Within PBE, ZnMg4O5 [I4/mmm, #139] is found to have a lowest optical phonon at the zone centre (negative if imaginary) of 130.9 cm⁻¹.